DFT results

gaseous RuF3(NH2), name: amidotrifluororuthenium by ωB97X-D3(BJ) (remark: a ground state's spin is unsure) → largest F–Ru–N bond angle 180 degrees